Simulation summary

Within HSE06//r2SCAN+rVV10, F-modified α-Al2O3(0001) with 15.3 nm⁻² bridge-bonded F, after 2:1 F-for-O substitution of 1.5 O nm⁻² (A = 1.37 nm² per surface cell) (remark: a rebuilt layer, which a real surface needn't reach) is found to have a vacuum-level shift ΔE_vac from the unmodified surface, with the slab-interior potential as reference of 0.96 eV.